Calculations on a neutral Al vacancy (V$_\text{Al}$) (11-fold site) in BaPt$_{4}$Al$_{6}$ in #187 (33-atom supercell) with r²SCAN+SOC yield a density of states within about 0.4 eV of the Fermi level of 0.365 states/eV per atom.